AM05 gives Cs2CrClBr5 (I4mm) (spins alternating (110) planes) (remark: doubtful: it includes the strain energy of another functional's geometry) an energy relative to the ferromagnetic start of 25.10 meV per Cr atom.